Computed values

Compound & Symmetry & System & Method & Result \\
\hline
Be3SiAs2Te2 & #115 & temperature: 300 & DFT (r2SCAN) & κ_L,c(300 K) from DFT (r2SCAN) + phonon BTE 25.95 W/(m K); r2SCAN isotope effect P = (κ_pure − κ_nat)/κ_nat on the lattice thermal conductivity at 300 K 39.6 % \\
CuAl4As3TeSe & #44 & temperature: 300 & DFT (r2SCAN) & κ_L,c(300 K) from DFT (r2SCAN) + phonon BTE 5.93 W/(m K) \\